Computed values

* ScInN2 [P3m1]: AM05 (remark: doubtful) hole mass (harmonic mean over directions) 0.609 m_e
* ScGaO3 [P63/mmc]: PBE volume 11 Å³/atom
* monoclinic H4MnO2Br2 [C2/m], +3% uniaxial deformation along [010]: r2SCAN (remark: not the ground state; doubtful) mean electron mass 1.93 m_e
* orthorhombic NbW2Mo2Si10 [Fmmm], biaxial ε∥ = +1.6%, (100) plane: PBEsol lattice constant a 4.516 Å, lattice constant b 8.013 Å, lattice constant c 23.05 Å, density 7.433 g/cm³, mean distance to the nearest neighbour 2.618 Å, shortest distance from Mo to its first shell of neighbours 2.616 Å
* orthorhombic SnGeSi [Imm2], +1% uniaxial deformation along [100]: r2SCAN longest distance from Ge to its first shell of neighbours 2.611 Å, mean transverse strain -0.217 %
* SnSb2Te4, sheet: LDA computed smallest direct gap 0.683 eV
* rhombohedral B2NP [R3m]: LDA computed smallest direct gap 1.720 eV
* rhombohedral Tl3AsO3 [R3m]: SevenNet-l3i5 (machine-learned potential) (remark: doubtful: the cell is unstable against strain in DFT) shear modulus (Hill average) 3.73 GPa, Young's modulus (Hill average) 10.28 GPa, elastic constant C11 24.10 GPa, elastic constant C12 16.71 GPa, elastic constant C13 8.02 GPa, elastic constant C33 17.45 GPa